Calculated properties

crystal & symmetry & system & method & remark & result \\
\hline
triclinic Zn4Si3GeO12 & P-1 & - & HSE06 & doubtful: it includes the strain energy of another functional's geometry & mixing enthalpy with respect to Pnma ZnGeO3 and Pnma ZnSiO3 5.478 meV atom⁻¹ \\
monoclinic Pt4S4Se3Te & Pm & substitutional Sb on the S site (site 3 of 4), substituted fraction x = 1/8 & r2SCAN+D3(BJ)-ATM & doubtful: it includes the strain energy of another functional's geometry & energy of substitution 0.37 eV \\
monoclinic In3PAs2 & P2_1 & neutral vacant As site (site 2 of 2), 24-atom supercell, referenced to the pure elements & LDA & doubtful: it includes the strain energy of another functional's geometry & formation energy E_f 2.54 eV \\
rock-salt KBr(0 0 1) & - & 13.1 Å slab & GW (G0W0@r2SCAN) & doubtful & absorptance of the freestanding film at 589 nm 0.000 %; absorptance of the freestanding film at 193 nm 0.000 % \\
orthorhombic ZnSc3N(1 1 0) & Cmcm & 12.5 Å slab & HISS & doubtful: it includes the strain energy of another functional's geometry & surface formation energy 1.46 J m⁻² \\
hexagonal NiPtCo4(11-20) & P6/mmm & 8.0 Å slab & PBEsol & - & workfunction 5.05 eV \\
rhombohedral FeCuSb & R3m & substitutional Co on the Cu site (8-fold site), substituted fraction x = 1/8 & HSE06 & doubtful & total spin magnetic moment of the cell 24.85 Bohr magnetons \\
orthorhombic Ni9PtMn2 & Cmmm & neutral N at an interstitial site, 24-atom supercell, referenced to the pure elements & SevenNet-l3i5 (machine-learned potential) & - & formation energy E_f 0.24 eV \\